| Crystal | Symmetry | Method | Result | experiment |
|---|---|---|---|---|
| LaZn3As3 | Pnma | r²SCAN+D4 | bulk modulus 73 GPa | - |
| Hf2InN | P6_3/mmc | HSE06 hybrid DFT | density 12.03 g/cm³; energy above competing phases -35 meV/atom | - |
| SbSe2 | C2/m | r²SCAN+rVV10 | formation energy -0.22 eV per atom | - |
| behierite (TaBO4) | - | HSE06 hybrid DFT | magnetic moment 0.00 μB per atom | - |
| Ni3AuSi6 | R-3m | r2SCAN meta-GGA | mean energy of a set of vacancies 1.15 eV | - |
| LaOs4Ge6 | I-42m | r2SCAN meta-GGA | shear modulus 91 GPa; Young's modulus 233 GPa | - |
| rhombohedral GeTe(01-15) surface | - | r2SCAN meta-GGA | surface energy 0.22 J/m² | - |
| HfIrSi | Pnma | r2SCAN meta-GGA | formation energy -1.16 eV per atom | - |
| PbTi7O16(011) surface | P1 | r2SCAN meta-GGA | surface energy 1.07 J/m² | - |
| delta-Gd2Si2O7 | Pnma | r2SCAN meta-GGA | bulk modulus 117 GPa | - |
| ScIr3B2 | P6/mmm | r2SCAN meta-GGA | elongation of the equilibrium shape 1; flatness of the equilibrium shape 1.03; mean surface energy of the equilibrium shape 2.032 J/m²; formation energy of a 5 nm particle -0.481 eV per atom; sphericity of the equilibrium shape 0.96 | - |
| dolomite-type MgSn(BO3)2 | - | HSE06 hybrid DFT | calculated least direct gap 6.00 eV; calculated band gap with spin-orbit coupling 5.92 eV | - |
| Zn2Ti3O8 | P4332 | r2SCAN meta-GGA | density 4.55 g/cm³; energy above competing phases -12 meV/atom; cohesive energy 5.88 eV/atom | density 4.52 g/cm³ (ordered spinel, X-ray density) |
| Sr4CaAu2O8 | I4/mmm | HSE06 hybrid DFT | calculated least direct gap 2.82 eV; calculated band gap with spin-orbit coupling 2.82 eV | - |
| LiScO2 | R-3m | r2SCAN meta-GGA | density 3.44 g/cm³; energy above competing phases 44 meV/atom; cohesive energy 6.03 eV/atom | - |
| Ti2Si2O7 | C2/m | r2SCAN meta-GGA | volume 11.0 Å³ per atom | - |